{"formula": "potassium-substituted perovskite BaTiO3 with 1 O vacancy, 2 K for Ba per 8 formula units", "case": "lowest arrangement found, stress-free, space group Cm, pseudocubic axes a ≤ b ≤ c", "xc": "DFT-PBEsol", "remark": "not checked against measurements; the cell is polar, so this may be a frozen ferroelectric's response; includes local shifts around the defects", "formal-charge ionic polarization [μC/cm2]": 22.1}